## rhombohedral Ag₄BaSb₂ (R3̄m, No. 166)
DFT-r2SCAN results
net spin moment: 0.00 μB/atom